Calculated properties

bare Ru(0001), reaction MoO2Cl2 → MoOCl2* + O* at a full inhibitor layer of acetic acid (bound by AcOH → C2H3O2* + ½ H2; 7.6 per nm²), 1.57 nm² cell
functional: r2SCAN+rVV10
remark: the inhibitors move aside, over an unknown barrier
Bader charge of the reacting Ru atom at the transition state: 0.28 e
Bader charge of the reacting Mo atom at the transition state: 2.39 e
Bader charge of the reacting O atom at the transition state: -0.99 e